Simulation summary

- amorphous Al2O3 with 7.2 OH per nm², reaction tBuCOOH → O2CtBu* + H* (by O-H scission; tBuCOOH = pivalic acid), 1.11 nm² cell, gas at 10 Pa: transition-state theory on optB88-vdW//r²SCAN+rVV10 (remark: r2SCAN+rVV10 missed its lab check on sticking probabilities; includes a surface proton's move; one patch of a glass that a learned potential made; the product can fall back, so it assumes a further step that takes 1 s; the slab has a lower form; with estimated vibrations) log10 of the net rate per site in s⁻¹ at 150 °C, ignoring competing reactions 1.0, log10 of the net rate per site in s⁻¹ at 250 °C, ignoring competing reactions 0.8, log10 of the net rate per site in s⁻¹ at 350 °C, ignoring competing reactions -1.1, log10 of the net rate per site in s⁻¹ at 450 °C, ignoring competing reactions -2.9
- bare Mo(110), reaction [C4H10O3P]* + Mo(PhEt)2 → [C4H10O3P]Mo(PhEt)* + PhEt (Mo(PhEt)2 = bis(ethylbenzene)molybdenum) at a full inhibitor layer of butylphosphonic acid (bound by BuPO3H2 → PC4H10O3* + ½ H2; 5.9 per nm²), less one molecule per cell,, 1.54 nm² cell, gas at 10 Pa: transition-state theory on r²SCAN+rVV10 (remark: not checked against measurements; from a constrained structure, not a true saddle; its electronic state is in doubt; the final products' energy is unknown; the reference layer relaxed to a lower form; with estimated vibrations) log10 of the net rate per site in s⁻¹ at 150 °C, ignoring competing reactions -57.8, log10 of the net rate per site in s⁻¹ at 250 °C, ignoring competing reactions -47.2, log10 of the net rate per site in s⁻¹ at 350 °C, ignoring competing reactions -39.9
- amorphous SiO2 with 4.1 OH per nm², reaction O-H* + Ru(EtCp)(dmpd) → O-Ru(dmpd)* + EtCpH (Ru(EtCp)(dmpd) = (2,4-dimethylpentadienyl)(ethylcyclopentadienyl)ruthenium), 1.45 nm² cell, gas at 10 Pa: transition-state theory on rev-vdW-DF2//r²SCAN+rVV10 (remark: this method missed its lab check on sticking probabilities; an approximate top, which may be no true saddle; one patch of a glass that a learned potential made; the saddle may be that of another motion; the slab has a lower form; with estimated vibrations) log10 of the net rate per site in s⁻¹ at 150 °C, ignoring competing reactions -10.3, log10 of the net rate per site in s⁻¹ at 250 °C, ignoring competing reactions -7.6, log10 of the net rate per site in s⁻¹ at 350 °C, ignoring competing reactions -5.8, log10 of the net rate per site in s⁻¹ at 450 °C, ignoring competing reactions -4.5
- clean (100)-oriented TiN surface, reaction [Cl]* + Ru(EtCp)2 → EtCp* + [Cl]Ru(EtCp) (Ru(EtCp)2 = bis(ethylcyclopentadienyl)ruthenium) at a full inhibitor layer of chlorotrimethylsilane (bound by SiMe3Cl → SiC3H9* + Cl*; 2.2 per nm²), less one molecule per cell,, 1.78 nm² cell, gas at 10 Pa: transition-state theory on rev-vdW-DF2//r²SCAN+rVV10 (remark: not checked against measurements; no saddle was found; the products lie above the transition state; with estimated vibrations) log10 of the net rate per site in s⁻¹ at 150 °C, ignoring competing reactions -22.6, log10 of the net rate per site in s⁻¹ at 250 °C, ignoring competing reactions -17.1, log10 of the net rate per site in s⁻¹ at 350 °C, ignoring competing reactions -14.0
- clean (110) facet of W, reaction MoO2(acac)2 → C10H13MoO6* + H* (by C-H scission; MoO2(acac)2 = bis(acetylacetonato)dioxomolybdenum) at a full inhibitor layer of aniline (bound by aniline → C6H6N* + ½ H2; 2.0 per nm²), 1.48 nm² cell, gas at 10 Pa: transition-state theory on optB88-vdW//r²SCAN+rVV10 (remark: not checked against measurements; assumes that the H is carried off; with estimated vibrations) log10 of the net rate per site in s⁻¹ at 150 °C, ignoring competing reactions -8.6, log10 of the net rate per site in s⁻¹ at 250 °C, ignoring competing reactions -4.4, log10 of the net rate per site in s⁻¹ at 350 °C, ignoring competing reactions -1.6
- a-Si3N4 surface bearing 4.3 NH2 groups and 4.3 NH groups per nm², reaction [C6H4N3]* + HfCl4 → Cl* + [C6H4N3]HfCl3 at a full inhibitor layer of benzotriazole (bound by benzotriazole + NH2* → C6H4N3* + NH3; 3.4 per nm²), 1.16 nm² cell, gas at 10 Pa: transition-state theory on rev-vdW-DF2//r²SCAN+rVV10 (remark: not checked against measurements; its edge-sharing tetrahedra may be unusually reactive; one patch of a glass that a learned potential made; the slab has a lower form; with estimated vibrations) log10 of the net rate per site in s⁻¹ at 150 °C, ignoring competing reactions -18.4, log10 of the net rate per site in s⁻¹ at 250 °C, ignoring competing reactions -15.3, log10 of the net rate per site in s⁻¹ at 350 °C, ignoring competing reactions -13.1
- clean (0001) facet of Ru, reaction SiH2(NEt2)2 → SiH2(NEt2)2* (between the inhibitors; SiH2(NEt2)2 = bis(diethylamino)silane) at a full inhibitor layer of (dimethylamino)trimethylsilane (bound by SiMe3(NMe2) → SiC5H14N* + ½ H2; 1.9 per nm²), 1.57 nm² cell, gas at 10 Pa: transition-state theory on optB88-vdW//r²SCAN+rVV10 (remark: not checked against measurements; from a constrained structure, not a true saddle; other bonds change too; the inhibitors move aside, over an unknown barrier; the top may be a constrained point on the way into the layer; with estimated vibrations) log10 of the net rate per site in s⁻¹ at 150 °C, ignoring competing reactions -0.8, log10 of the net rate per site in s⁻¹ at 250 °C, ignoring competing reactions -2.0, log10 of the net rate per site in s⁻¹ at 350 °C, ignoring competing reactions -4.3
- hydroxylated m-ZrO2(-111) with 4.5 bridging OH/nm², reaction [C4H11O3P]* + Ru(tmm)(CO)3 → [C4H11O3P]Ru(tmm)(CO)2* + CO (Ru(tmm)(CO)3 = tricarbonyl(trimethylenemethane)ruthenium) at a full inhibitor layer of butylphosphonic acid (bound by BuPO3H2 + OH* → PC4H10O3* + H2O; 4.5 per nm²), less one molecule per cell,, 1.33 nm² cell, gas at 10 Pa: transition-state theory on HSE06-D3(BJ)//r²SCAN+rVV10 (remark: not checked against measurements; from a constrained structure, not a true saddle; the reference layer relaxed to a lower form; with estimated vibrations) log10 of the net rate per site in s⁻¹ at 150 °C, ignoring competing reactions -23.8, log10 of the net rate per site in s⁻¹ at 250 °C, ignoring competing reactions -19.3, log10 of the net rate per site in s⁻¹ at 350 °C, ignoring competing reactions -16.3
- H-passivated Ge(100)-2×1 with each dimer atom bonded to one H, reaction Ge-H* + PCl3 → Ge-Cl* + PHCl2, 1.28 nm² cell, gas at 10 Pa: transition-state theory on r²SCAN+rVV10 (remark: this method missed its lab check on sticking probabilities) log10 of the net rate per site in s⁻¹ at 150 °C, ignoring competing reactions -9.7, log10 of the net rate per site in s⁻¹ at 250 °C, ignoring competing reactions -7.7, log10 of the net rate per site in s⁻¹ at 350 °C, ignoring competing reactions -6.3, log10 of the net rate per site in s⁻¹ at 450 °C, ignoring competing reactions -5.3
- clean (111) facet of Cu, reaction [I]* + HfCl4 → Cl* + [I]HfCl3 at a full inhibitor layer of iodoethane (bound by EtI → C2H5* + I*; 2.7 per nm²), 1.48 nm² cell, gas at 10 Pa: transition-state theory on rev-vdW-DF2//r²SCAN+rVV10 (remark: not checked against measurements; from a constrained structure, not a true saddle; the products lie above the transition state; the top may be a constrained point on the way into the layer; with estimated vibrations) log10 of the net rate per site in s⁻¹ at 150 °C, ignoring competing reactions -6.9, log10 of the net rate per site in s⁻¹ at 250 °C, ignoring competing reactions -4.7, log10 of the net rate per site in s⁻¹ at 350 °C, ignoring competing reactions -3.2
- a-Ta2O5 with a surface OH coverage of 4.7 per nm², reaction O-H* + HfCl4 → O-HfCl3* + HCl at a full inhibitor layer of butanethiol (bound by BuSH + OH* → C4H9S* + H2O; 3.1 per nm²), less one molecule per cell,, 1.27 nm² cell, gas at 10 Pa: transition-state theory on ωB97M-V//r²SCAN+rVV10 (remark: not checked against measurements; an unconfirmed saddle; one patch of a glass that a learned potential made; the separated products may be too high; the slab has a lower form; with estimated vibrations) log10 of the net rate per site in s⁻¹ at 150 °C, ignoring competing reactions 2.6, log10 of the net rate per site in s⁻¹ at 250 °C, ignoring competing reactions 4.0, log10 of the net rate per site in s⁻¹ at 350 °C, ignoring competing reactions 4.1
- amorphous TiO2 with 4.1 OH per nm², reaction O-[C4H12NSi]* + Ru(EtCp)2 → O-Ru(EtCp)* + [C4H12NSi]EtCp* (Ru(EtCp)2 = bis(ethylcyclopentadienyl)ruthenium) at a full inhibitor layer of bis(dimethylamino)dimethylsilane (bound by SiMe2(NMe2)2 + H* → SiC4H12N* + C2H7N; 2.0 per nm²), less one molecule per cell,, 1.46 nm² cell, gas at 10 Pa: transition-state theory on optB88-vdW//r²SCAN+rVV10 (remark: not checked against measurements; an unconfirmed saddle; one patch of a glass that a learned potential made; the product can fall back, so it assumes a further step that takes 1 s; with estimated vibrations) log10 of the net rate per site in s⁻¹ at 150 °C, ignoring competing reactions -33.2, log10 of the net rate per site in s⁻¹ at 250 °C, ignoring competing reactions -29.5, log10 of the net rate per site in s⁻¹ at 350 °C, ignoring competing reactions -27.2
- NH2/OH/NH-terminated amorphous Si2N2O (1.7, 3.4 and 3.4 groups/nm², respectively), reaction Mo(CO)6 → Mo(CO)5* + CO, 1.18 nm² cell, gas at 10 Pa: transition-state theory on HSE06-D3(BJ)//r²SCAN+rVV10 (remark: r2SCAN+rVV10 missed its lab check on sticking probabilities; its edge-sharing tetrahedra may be unusually reactive; one patch of a glass that a learned potential made; the slab has a lower form) log10 of the net rate per site in s⁻¹ at 150 °C, ignoring competing reactions -6.9, log10 of the net rate per site in s⁻¹ at 250 °C, ignoring competing reactions -5.6, log10 of the net rate per site in s⁻¹ at 350 °C, ignoring competing reactions -4.7, log10 of the net rate per site in s⁻¹ at 450 °C, ignoring competing reactions -4.0
- Si(110), with one H on each top Si atom, reaction Si-H* + PH2(tBu) → Si-PH2* + isobutane (PH2(tBu) = (tert-butyl)phosphine), 1.25 nm² cell, gas at 10 Pa: transition-state theory on optB88-vdW//r²SCAN+rVV10 (remark: r2SCAN+rVV10 missed its lab check on sticking probabilities; from a constrained structure, not a true saddle; with estimated vibrations) log10 of the net rate per site in s⁻¹ at 150 °C, ignoring competing reactions -35.6, log10 of the net rate per site in s⁻¹ at 250 °C, ignoring competing reactions -28.8, log10 of the net rate per site in s⁻¹ at 350 °C, ignoring competing reactions -24.2, log10 of the net rate per site in s⁻¹ at 450 °C, ignoring competing reactions -20.8
- a-HfO2 with a surface OH coverage of 6.7 per nm², reaction O-H* + HfCp(NMe2)3 → O-Hf(C5H5)(NMe2)2* + HNMe2 (HfCp(NMe2)3 = (cyclopentadienyl)tris(dimethylamido)hafnium) at a full inhibitor layer of 2,2,6,6-tetramethyl-3,5-heptanedione (enol) (bound by Hthd + OH* → C11H19O2* + H2O; 1.7 per nm²), less one molecule per cell,, 1.19 nm² cell, gas at 10 Pa: transition-state theory on HSE06-D3(BJ)//r²SCAN+rVV10 (remark: not checked against measurements; one patch of a glass that a learned potential made; with estimated vibrations) log10 of the net rate per site in s⁻¹ at 150 °C, ignoring competing reactions 4.1, log10 of the net rate per site in s⁻¹ at 250 °C, ignoring competing reactions 4.1, log10 of the net rate per site in s⁻¹ at 350 °C, ignoring competing reactions 3.8
- amorphous WO3 with 4.1 OH per nm² (a model of tungsten's native oxide), reaction HfCp(NMe2)3 → Hf(C5H5)(NMe2)2* + NMe2* (HfCp(NMe2)3 = (cyclopentadienyl)tris(dimethylamido)hafnium), 1.46 nm² cell, gas at 10 Pa: transition-state theory on rev-vdW-DF2//r²SCAN+rVV10 (remark: this method missed its lab check on sticking probabilities; one patch of a glass that a learned potential made; the product can fall back, so it assumes a further step that takes 1 s; with estimated vibrations) log10 of the net rate per site in s⁻¹ at 150 °C, ignoring competing reactions -0.6, log10 of the net rate per site in s⁻¹ at 250 °C, ignoring competing reactions -3.8, log10 of the net rate per site in s⁻¹ at 350 °C, ignoring competing reactions -6.1, log10 of the net rate per site in s⁻¹ at 450 °C, ignoring competing reactions -7.6